Simulation summary

| Formula | Space group | System | Theory | Remark | Result |
|---|---|---|---|---|---|
| NiPt | P3m1, no. 156 | (11-20)-oriented surface, 5.3-Å-thick slab | r2SCAN meta-GGA | - | net magnetization 0.7 μB/atom |
| TaMn | - | (110) film, about 13 Å thick, with Co for the outermost Mn | HSE06 hybrid DFT | - | work function φ 4.6 eV |
| Au5Ag6Cu | Immm, no. 71 | neutral vacant Au site (site 2 of 3), periodic cell with 36 atoms | r2SCAN meta-GGA | - | near-Fermi-level density of states (DOS, window half-width ≈ 0.4 eV) 0.260 states/eV per atom |
| WMo2S5Te | Cm, no. 8 | atomically thin sheet, 2 monolayers | rVV10 | doubtful | ionisation energy 4.5 eV |
| LaRu2Ga3 | P6/mmm, no. 191 | - | HSE06 hybrid DFT | - | near-Fermi-level density of states (DOS, window half-width ≈ 0.4 eV) 0.584 states/eV per atom |
| V5Mo2 | C2/m, no. 12 | (100)-oriented surface, 9.0-Å-thick slab | vdW-DF2 | - | calculated bandgap 0.0 eV |
| CsCl-type LuCd | - | (110)-oriented surface, 7.7-Å-thick slab | r2SCAN+SOC | - | surface energy 1.2 J m-2 |
| LaY4Al5 | P4/mmm, no. 123 | neutral vacant Y site (site 2 of 2), 40-atom supercell, referenced to the pure elements | MACE-MPA-0 (machine-learned potential) | - | E_form 2.1 eV |
| Cd5Zn2Se3Te4 | R3m, no. 160 | Sb substitutional on Se (site 2 of 3), site fraction 1/9 | GGA-PBEsol | doubtful | total spin magnetic moment of the cell 0.365 Bohr magnetons; largest atomic spin magnetic moment 0.047 Bohr magnetons |
| ZnVO3 | Cmcm, no. 63 | - | HSE06 hybrid DFT | - | cell volume per atom 14 A^3/atom |
| Ag4Zn | C2/m, no. 12 | (100)-oriented surface, 9.5-Å-thick slab | r2SCAN meta-GGA | - | mean nearest-neighbor separation 2.788 Å; vertical distance between the film's topmost and bottommost nuclei 8.773 Å; smallest interatomic separation 2.765 Å |
| NiHfAs2 | Pnma | - | r2SCAN meta-GGA | - | near-Fermi-level density of states (DOS, window half-width ≈ 0.4 eV) 0.453 states/eV per atom |